{"formula": "rhombohedral La3YTe6", "sg": "R3, no. 146", "xc": "HSE06", "calculated Eg^dir [eV]": 2.34, "calculated energy gap including spin-orbit interaction [eV]": 1.92}
{"formula": "trigonal RhIrPt", "sg": "P-3m1, no. 164", "case": "reaction: uptake_O2", "xc": "the RPA on a reaction (on r2SCAN's orbitals, with some energies from r2SCAN)", "remark": "from its rivals", "RPA energy released on O2 uptake [eV per molecule]": 2.40}
{"formula": "tetragonal tin", "sg": "I4/mmm, no. 139", "measured": "Sn (β-Sn, I41/amd): highest zone-centre phonon 132.5 cm⁻¹ (Γ5 mode, neutron scattering)", "xc": "r2SCAN+rVV10, harmonic", "lowest zone-center optical phonon frequency from r2SCAN (imaginary modes shown as negative) [cm-1]": 132, "largest vibrational wavenumber at the Brillouin-zone centre (r2SCAN, LO shift omitted) [cm-1]": 164, "r2SCAN minimum phonon frequency ω_min over cell-doubling modes (< 0 if imaginary) [cm-1]": 27, "softest unstable phonon frequency calculated with the r2SCAN functional (negative, or 0 if there is none) [cm-1]": 0, "highest phonon frequency calculated with r2SCAN [cm-1]": 165, "r2SCAN phonon frequency averaged over all modes [cm-1]": 95}
{"formula": "rhombohedral Hf4TiN5", "sg": "R-3m, no. 166", "xc": "r²SCAN", "volumetric mass density [g/cm^3]": 12.33, "energy above the lowest-energy combination of other phases [meV atom⁻¹]": 44, "E_coh [eV/atom]": 7.29, "electronic DOS g(EF) [per eV per atom]": 0.33}